At the r2SCAN+rVV10 level, Fm-3m TiC(100) on Pmn21 WTe2(001) shows an interface separation energy of 0.54 J m-2, a minimum distance across the interface d_min of 2.95 Å and a contact potential Vc of -0.10 eV. According to r2SCAN+rVV10, the TiGe2(111)/Sn(100) interface has an interface separation energy of 1.11 J m-2, a minimum distance across the interface d_min of 2.74 Å and a contact potential Vc of 0.36 eV.